Computed values

Task: estimate the PBEsol result for CsAgTeCl6 (P312, trigonal).
Answer: lattice constant a 6.926 Å, lattice constant c 7.496 Å, density 3.098 g/cm³, mean distance to the nearest neighbour 2.672 Å and shortest distance between two atoms 2.556 Å

Q: What does vdW-DF-cx give for Al substituting for Zn (site 2 of 2) in Cd2Zn3S5 (C2) (1 in 9) (remark: doubtful: it includes the strain energy of another functional's geometry)?
A: The substitution energy is 0.68 eV.

Task: estimate the PBEsol result for CsRbMgMnF6 (Pmmm, orthorhombic).
Answer: longitudinal speed of sound in a polycrystal 5.067 km/s, transverse speed of sound in a polycrystal 2.801 km/s and elastic Debye temperature 379.6 K

Task: estimate the HSE06 result for the (110) surface of HfAuAg (P4/mmm) (9.9 Å film).
Answer: work function 4.52 eV

Task: estimate the HSE06 result for NaP3O8 (C2/m).
Answer: lattice constant a 7.579 Å, lattice constant b 4.838 Å, lattice constant c 7.495 Å, density 2.947 g/cm³, mean distance to the nearest neighbour 1.600 Å and mean distance from Na to its 2 nearest neighbours 2.374 Å

Task: estimate the r2SCAN result for V2MoFe (Fm-3m, cubic).
Answer: lattice constant a 5.902 Å, density 8.196 g/cm³, mean distance to the nearest neighbour 2.556 Å and shortest distance between two atoms 2.556 Å

Q: What does r2SCAN give for M-GdTaO4(110) (9.6 Å film)?
A: The largest spin moment on one atom is 6.931 μB.

Task: estimate the PBEsol result for the Li(Au) defect in La3Au2Ag3 (P31m, trigonal) (1 in 6).
Answer: density of states within about 0.4 eV of the Fermi level 0.784 states/eV per atom